Simulation summary

Ta<sub>2</sub>AlC (P6<sub>3</sub>/mmc), manganese incorporated on the tantalum sublattice; PBEsol on r2SCAN geometries; Mn site moment, m(Mn) 2.36 Bohr magnetons
copper (Cu) (Fm-3m), pair of substitutional manganese (replacing copper) and interstitial oxygen atoms, 1.85 Å pair in a 108-site cell, 3 host atoms common to both first shells, O–Cu coordination number 3; DFT (r2SCAN); Mn site moment, m(Mn) 3.78 Bohr magnetons; O site moment, m(O) 0.03 Bohr magnetons